Simulation summary

one Sb-for-Si substitution 6.1 Å deep in CoSi2(111) with Si termination; rev-vdW-DF2 (remark: this method missed its lab check on pure metals; the thin clean slab is slightly more stable with its upper planes slid); substitution energy (Sb taken from gaseous SbH3 minus 3/2 H2, Si returned to solid Si): 0.24 eV